Compound	Space group	System	Method	Thermoelectric power for 10²¹ electrons/cm³ at 600 K assuming a relaxation time inversely proportional to the density of states [μV K⁻¹]	Seebeck coefficient at 600 K and a hole concentration of 10²¹ cm⁻³ with a scattering rate proportional to the density of states [μV K⁻¹]
KLi3TiSe4	P-43m	temperature: 600, doping: 21	scattering in proportion to the density of states in r²SCAN with spin-orbit coupling	-134	149